First-principles data

Ag3Sb3O6(PO4)2 (P21/c) by r2SCAN meta-GGA → electron density of states mass 0.36 m_e, effective density of conduction states at 300 K 5.4e+18 per cm³, distance to the next conduction band 1.38 eV, hole mass 13 m_e, hole density of states mass 12 m_e, effective density of valence states at 300 K 1.1e+21 per cm³
Rb2LiVI6 (C2/m) by r²SCAN+U+rVV10 → electron density of states mass 3.5 m_e, effective density of conduction states at 300 K 1.6e+20 per cm³, distance to the next conduction band of its spin 0.92 eV, hole mass 1.1 m_e, hole density of states mass 3.1 m_e, effective density of valence states at 300 K 1.3e+20 per cm³
SiO2 (silica) (Ama2) by r2SCAN meta-GGA → electron density of states mass 0.56 m_e, effective density of conduction states at 300 K 1e+19 per cm³, distance to the next conduction band 2.03 eV, hole mass 4.9 m_e, hole density of states mass 5.4 m_e, effective density of valence states at 300 K 3.2e+20 per cm³
C10H8Cl2O4 (P-1) by r²SCAN+rVV10 → electron density of states mass 9.2 m_e, effective density of conduction states at 300 K 7e+20 per cm³, distance to the next conduction band 0.11 eV, hole mass 9.6 m_e, hole density of states mass 8.5 m_e, effective density of valence states at 300 K 6.2e+20 per cm³
Sc4O4Se3 (Amm2) by r2SCAN meta-GGA → electron density of states mass 1.2 m_e, effective density of conduction states at 300 K 3.4e+19 per cm³, distance to the next conduction band 0.84 eV, hole mass 0.46 m_e, hole density of states mass 0.69 m_e, effective density of valence states at 300 K 1.4e+19 per cm³
Sr2YGaS5 (Cmc21) by r2SCAN meta-GGA → electron density of states mass 0.47 m_e, effective density of conduction states at 300 K 8e+18 per cm³, distance to the next conduction band 0.25 eV, hole mass 1.2 m_e, hole density of states mass 1.5 m_e, effective density of valence states at 300 K 4.5e+19 per cm³
TmYCr2O8 (F222) by r²SCAN+U → electron density of states mass 5.8 m_e, effective density of conduction states at 300 K 3.5e+20 per cm³, distance to the next conduction band of its spin 0.26 eV, distance to the conduction bottom of the other spin 0.66 eV, hole mass 5.0 m_e, hole density of states mass 6.2 m_e
C19H14F3OP (P-1) by r²SCAN+rVV10 → electron density of states mass 6.9 m_e, effective density of conduction states at 300 K 4.5e+20 per cm³, distance to the next conduction band 0.01 eV, hole mass 10 m_e, hole density of states mass 8.1 m_e, effective density of valence states at 300 K 5.8e+20 per cm³
KTlCO3 (C2/c) by r2SCAN meta-GGA → electron density of states mass 1.6 m_e, effective density of conduction states at 300 K 4.9e+19 per cm³, distance to the next conduction band 0.52 eV, hole mass 6.9 m_e, hole density of states mass 13 m_e, effective density of valence states at 300 K 1.2e+21 per cm³
RaSrZrSnO6 (F-43m) by r2SCAN meta-GGA → electron density of states mass 0.99 m_e, effective density of conduction states at 300 K 2.5e+19 per cm³, distance to the next conduction band 0.25 eV, hole mass 2.0 m_e, hole density of states mass 7.0 m_e, effective density of valence states at 300 K 4.7e+20 per cm³
K2Na(CO3)(HCO3)·2H2O (Pnma) by r²SCAN+rVV10 → electron density of states mass 0.60 m_e, effective density of conduction states at 300 K 1.2e+19 per cm³, distance to the next conduction band 0.76 eV, hole mass 20 m_e, hole density of states mass 17 m_e, effective density of valence states at 300 K 1.8e+21 per cm³
Li2BaGeTe3S (Cm) by r²SCAN+rVV10 → electron density of states mass 0.35 m_e, effective density of conduction states at 300 K 5.2e+18 per cm³, distance to the next conduction band 2.53 eV, hole mass 0.70 m_e, hole density of states mass 0.76 m_e, effective density of valence states at 300 K 1.7e+19 per cm³